Calculated properties

compound	theory	remark	result
one Fe adatom at the triangular-microfaceted B step of the Hf(0001) surface	PBEsol	the same calculation in r2SCAN+rVV10 missed its lab check on barriers; the adatom is metastable, as it's lower once it enters or rearranges the surface; functionals disagree on its spin	edge-diffusion activation barrier at the lower step edge (hop mechanism) 0.096 eV; saddle-point energy for hopping down the step relative to the terrace-diffusion saddle point 1.042 eV; interlayer diffusion barrier by the exchange (push-out) mechanism, from the upper step edge 0.319 eV; Ehrlich–Schwöbel barrier via atomic exchange (saddle-point energy at the step minus that on the terrace) -0.139 eV
Hf/Mo(110), single adatom at a close-packed step	r2SCAN+rVV10	this method missed its lab check on barriers; the slab's magnetism may be an artefact	edge-diffusion activation barrier at the lower step edge (hop mechanism) 0.513 eV; saddle-point energy for hopping down the step relative to the terrace-diffusion saddle point 1.567 eV; Ehrlich–Schwöbel barrier via atomic exchange (saddle-point energy at the step minus that on the terrace) 0.991 eV